Ba2Sr2Ti2Te3Se5 in P1; PET-OMat-S (machine-learned potential); E_f: -1.50 eV per atom
Ga3AlPSb3 in Pmm2; r²SCAN; E_f: -0.29 eV per atom
GeGa2O4 in Ama2; WC (remark: doubtful: it includes the strain energy of another functional's geometry); E_f: -1.55 eV per atom
NaMgAs in R-3m; PET-MAD-S 1.6 (machine-learned potential); E_f: -0.78 eV per atom
SrPbSe2 in P4/mmm; DFT-LDA; E_f: -1.33 eV per atom
Cd5HgTe6 in P31m; r2SCAN+D3(BJ)-ATM; E_f: -0.47 eV per atom
LiAg5In2Al4Se12 in I-4; r2SCAN+D3(BJ); E_f: -0.74 eV per atom
RbLiSe in P4/nmm; SCAN; E_f: -1.38 eV per atom
KZnSb in P-6m2; r²SCAN; E_f: -0.51 eV per atom
Sc3Pd2Ga in P4/mmm; HSE (remark: doubtful: it includes the strain energy of another functional's geometry); E_f: -0.92 eV per atom
RbAlSi in P6_3/mmc; r2SCAN+D3(BJ); E_f: -0.07 eV per atom
RbClF in I4/mmm; GGA-PBEsol; E_f: -1.87 eV per atom